DFT results

formula	space group	case	functional	lattice constant a [Å]	lattice constant b [Å]	lattice constant c [Å]	mean distance from the doped site to its 4 nearest neighbours [Å]	change in volume per atom [%]
In2Ga8P5Sb5	Cm, no. 8	Pb atom occupying an In lattice site (Pb_{In}) (next to 2 P and 2 Sb), 1 in 4	r2SCAN	34.27	4.178	7.213	2.813	0.903